DFT results

r²SCAN+rVV10 gives a free-standing (011) slab of monoclinic (P21/c) HfO2 with 8 cation layers (with 4 H2O taken up on each face per 37 Å² cell) (remark: not checked against measurements) an average nearest-neighbour bond length in cation plane 1 counted inwards from the surface (mean of upper and lower faces) of 2.126 angstrom, an average nearest-neighbour bond length in cation plane 2 counted inwards from the surface (mean of upper and lower faces) of 2.121 angstrom, an average nearest-neighbour bond length in cation plane 3 counted inwards from the surface (mean of upper and lower faces) of 2.125 angstrom and an average nearest-neighbour bond length in cation plane 4 counted inwards from the surface (mean of upper and lower faces) of 2.122 angstrom.

r2SCAN gives tetragonal (P42/nmc) HfO2 doped with 6.25 at.% Ti (cation basis) (stress-free, one quasi-random Hf30Ti2O64 cell) (remark: not checked against measurements) a short lattice constant of the pseudocubic cell of 5.057 angstrom, an intermediate pseudo-cubic cell parameter of 5.058 angstrom and a longest pseudocubic lattice parameter of 5.210 angstrom.

harmonic transition-state theory on optB88-vdW//rev-vdW-DF2 predicts that CH3NC(CH3)NCH2* dissociation to CH3NC(CH3)NCH* + H* at the (10-11) surface of ruthenium (remark: the same calculation in rev-vdW-DF2 missed its lab check on barriers) has a log10 k_fwd (s⁻¹) at 200 °C of 10.8, a log10 k_fwd (s⁻¹) at 300 °C of 11.2, a log10 k_fwd (s⁻¹) at 400 °C of 11.5, a log10 of the reverse rate constant in s⁻¹ at 300 °C, per site at unit coverages of 6.2 and a log10 of the reactive sticking coefficient at 300 °C of 0.0.

RPBE//rev-vdW-DF2 predicts that AlHF* dissociation to AlF* + H* at the (110) surface of tungsten (remark: this method puts whole depositions too far uphill) has an energy change of the surface reaction, each species adsorbed on its own of -0.16 eV.

r²SCAN+rVV10 gives the reaction O-H* + ZrCp(NMe2)3 → O-Zr(C5H5)(NMe2)2* + HNMe2 (with further changes of bonds; ZrCp(NMe2)3 = (cyclopentadienyl)tris(dimethylamido)zirconium) on a-SiO2 with an OH site density of 4.1 sites/nm² (1.45 nm² cell) (remark: one patch of a glass that a learned potential made; other bonds change too; the slab has a lower form) a bond distance of the new Zr-O bond in the final state of 1.97 angstrom.

PBEsol ΔSCF on r²SCAN+rVV10 geometries predicts that a surface O atom (bonded to 3 Al, and to Si of the adsorbate; 0.1 Å below the adsorbate-free surface's top heavy atom) beside reacted SiH2Cl2 (split into SiH2 (on O) and 2 × Cl (on Al)) on clean (0001)-oriented α-Al2O3 surface (coverage 0.73 per nm²) (remark: its lab check passed, but had no case like this; other products may be lower) has an O 1s BE (vs. E_vac of the adsorbate-free surface, one-point calibration to experiment) of 536.78 eV and an O 1s binding energy shift relative to the substrate peak of 1.31 eV.

ωB97M-V//ωB97X-D3(BJ) predicts that the gas-phase dissociative ionization e⁻ + Sn(OH)(OiPr) → Sn(OiPr) + OH⁺ + 2 e⁻ (remark: not checked against measurements) has a thermochemical threshold at 0 K of 17.06 eV.

rev-vdW-DF2 predicts that Ag in place of one Si atom 0.6 Å below the Si-terminated C54-TiSi2(111) surface (axes a < b < c) (remark: this method missed its lab check on pure metals; the clean surface is partly reconstructed; metastable, as a structure with a displaced host atom lies lower) has an Ag-for-Si substitution energy vs. solid silver and silicon of 1.02 eV and a segregation energy relative to the equivalent site 4.4 Å below the surface (negative if this site is favored) of -0.89 eV.

r2SCAN gives an O atom (bonded to 2 In, 1 Ga and 1 Zn; 3.91 Å from the defect) at interstitial H (charge -1; as a hydroxyl; nearest metals Ga at 2.5 Å, In at 2.6 Å, Zn at 2.8 Å, Zn at 2.9 Å and In at 3.1 Å) in amorphous InGaZnO4 (remark: not checked against measurements; a learned potential made the glass; it may ionize in a larger cell; metals trap two of the electrons, and in HSE06 such forms are almost never as stable as charge +1; without the cell's charged background, about 0.2 eV higher per unit of positive charge; with the core hole its sign may differ) an O 1s binding energy shift in the initial-state approximation, relative to the O mean in the pristine film of 0.60 eV and an O 1s BE shift (initial state only, same atom, defective minus pristine) of 0.01 eV.

B2GP-PLYP-D3(BJ)//ωB97X-D3(BJ) gives the gas-phase dissociative electron attachment e⁻ + InH3(PH3) → InH3⁻ + PH3 (remark: not checked against measurements) a thermochemical threshold at 0 K of -0.03 eV.

ωB97M-V/SMD//B3LYP-D4 gives acid hydrolysis of the Sc–O bond in the Sc2O3 cluster model ScF2(H2O)-OSc(OH)2(H2O) by aqueous H3O⁺ (3 further explicit waters, etchant at 1 mol/L, hydrolysis) (remark: this method missed its lab check; includes the metal's uptake of water; the metal may hold too few waters; forms with a further bridge, which can be much lower, were left out) a ΔE_elec of the reactant complex vs. separated reactants of -201.1 kJ mol⁻¹, a ZPE-uncorrected electronic energy of the Sc–O scission saddle point relative to the separated-reactant limit of -149.7 kJ mol⁻¹ and an electronic energy of the product complex relative to the isolated reactants of -163.4 kJ mol⁻¹.

r2SCAN predicts that Mn at the Σ7 (321)[-111] symmetric tilt grain boundary in fcc Cu (substituting for Cu 3.0 Å from the boundary plane, one solute atom per 0.96 nm²) (remark: this method missed its lab check) has a solute segregation energy, referenced to a substitutional site in bulk Cu (negative values favour segregation) of -0.08 eV.